CsY3Te4 (R-3m); r²SCAN+rVV10; crystallographic density D_x: 5.63 g/cm^3; cohesive energy of the solid: 4.58 eV/atom; density of states at the Fermi energy: 0.414 per eV per atom
AgCdZnTe3 (C2/m); r²SCAN+rVV10 (remark: the magnetic order is undecided); largest atomic magnetic moment: 0.07 μ_B; magnetization: 0.01 T; absolute DOS spin polarization at E_F: 6 %
Li6ZnGeSi2Te2Se8 (P21); HSE06 hybrid DFT; calculated E_g^dir: 2.83 eV; calculated energy gap including spin-orbit interaction: 2.56 eV
Zr13N15 (C2/m); r2SCAN meta-GGA; crystallographic density D_x: 6.36 g/cm^3; formation energy ΔE_cp relative to the most competing phases: 44 meV/atom; cohesive energy of the solid: 7.04 eV/atom; density of states at the Fermi energy: 0.18 per eV per atom
In2GaN3 (Cc); r2SCAN meta-GGA; calculated band gap: 0.42 eV
LiSr3AlSb2Se2 (P2/m); r²SCANh; calculated band gap: 1.32 eV
ScGaTe3 (Cmc21), interstitial H; the study of a defect (r²SCAN+rVV10, against HSE06's band edges); formation energy of the defect with the Fermi level at mid-gap, under growth conditions that favour it: 1.53 eV
ZnTa2O6 (P321); r2SCAN meta-GGA; crystallographic density D_x: 8.39 g/cm^3; formation energy ΔE_cp relative to the most competing phases: 37 meV/atom; cohesive energy of the solid: 6.58 eV/atom
IrGe (Pnma), dilute As solute; r2SCAN meta-GGA; solution enthalpy ΔH_sol of arsenic: -0.68 eV; arsenic solution energy E_sol at saturation: 0.15 eV; ΔV per As atom: -0.3 Å³; excess of the dissolution enthalpy at saturation over its element-referenced value: 0.83 eV
SiS2 (P42/nmc); DD-RSH-CAM; calculated E_g^dir − E_g (DD-RSH-CAM): 0.39 eV
Ta14S29 (P1); r²SCAN+rVV10 (remark: the magnetic order is undecided); net spin moment: 0.04 μ_B/atom
CoNi3Pt2 (P2/m); r2SCAN meta-GGA; volume per atom: 12.5 Å3/atom
Mg4Te3S (Pmm2); HSEsol; formation energy per atom: -1.13 eV/atom
Cs6NaPb5Br18 (P-1), (232) surface; r²SCAN+rVV10; vacuum work function: 6.31 eV
SnTe (Pnma); G0W0@r²SCAN (with r²SCAN's spin-orbit coupling added); smallest direct bandgap in single-shot GW (G₀W₀) with spin–orbit effects: 0.90 eV; calculated difference between the direct and fundamental band gaps (G0W0+SOC): 0.38 eV
ZnHfN2 (R32); r2SCAN meta-GGA; crystallographic density D_x: 6.89 g/cm^3; formation energy ΔE_cp relative to the most competing phases: 191 meV/atom; cohesive energy of the solid: 5.34 eV/atom
CsDyZnSe3 (Cmcm), (110) surface; r²SCAN+rVV10; surface energy per unit area: 0.55 J/m²
Ta7B4C6 (C2/m), (001) surface; r2SCAN meta-GGA; surface energy per unit area: 1.39 J/m²
TaFeSn (F-43m), elements: metals; r2SCAN meta-GGA; formation energy of the most stable exchange antisite pair: 1.90 eV
CaCdO2 (Pnma); HSE06 hybrid DFT; volume per atom: 13.7 Å3/atom
RhCu2Be3 (P4/mmm); r2SCAN meta-GGA; bulk modulus B: 170 GPa
Cu2MgO4 (I41/a); r2SCAN meta-GGA; formation energy per atom: -1.28 eV/atom
ordered Cd0.5Zn0.5GeP2 (I-4); r2SCAN meta-GGA; modulus of rigidity: 46 GPa; elastic modulus: 115 GPa
Y3As2O (P4/nmm), (110) surface; r2SCAN meta-GGA; vacuum work function: 3.07 eV
HfFeCo2 (P4/mmm), (111) surface; r2SCAN meta-GGA; surface energy per unit area: 2.44 J/m²
NbFeOsAl (F-43m); r2SCAN meta-GGA; bulk modulus B: 249 GPa
Y2Te3 (Fddd); r²SCAN+rVV10; crystallographic density D_x: 5.38 g/cm^3; formation energy ΔE_cp relative to the most competing phases: -86 meV/atom; cohesive energy of the solid: 4.92 eV/atom
Pt8Zn (R-3); r2SCAN meta-GGA; crystallographic density D_x: 19.88 g/cm^3; formation energy ΔE_cp relative to the most competing phases: 31 meV/atom; cohesive energy of the solid: 5.37 eV/atom; density of states at the Fermi energy: 1.31 per eV per atom
cubic HfW2O8; r2SCAN meta-GGA; stabilization energy due to electron self-trapping: 0.65 eV; separation between the self-trapped electron level and the bottom of the conduction band: 1.80 eV; W-centered electron polaron level depth: 1.80 eV
PdCr2O6 (Cmmm); r²SCAN+U; volume per atom: 9.9 Å3/atom
CaLa2Ga6 (P6/mmm); r2SCAN meta-GGA; volume per atom: 23.6 Å3/atom
Sc2Hf3N6 (C2/m); r2SCAN meta-GGA; crystallographic density D_x: 8.54 g/cm^3; formation energy ΔE_cp relative to the most competing phases: 54 meV/atom; cohesive energy of the solid: 7.02 eV/atom